DFT results

Ir2CoNiAl4 (space group P4/mmm) by r2SCAN -> density 10.13 g/cc, mean nearest-neighbour distance 2.509 Å, lattice parameter along the a axis 4.156 Å, c-axis length 5.791 Å, average distance from the Ir site to its 8 nearest neighbors 2.582 Å